Simulation summary

At the r2SCAN level, amorphous B–Si–O–N (28.7 at.% B, 14.2 at.% Si, 28.6 at.% O and 28.6 at.% N) (remark: a learned potential made the glass) shows a zero-frequency dielectric constant of 4.85.
According to r2SCAN with HSE06's shift, amorphous As35Ge23In10Se32 (remark: a learned potential made the glass) has a n at 1550 nm of 3.628.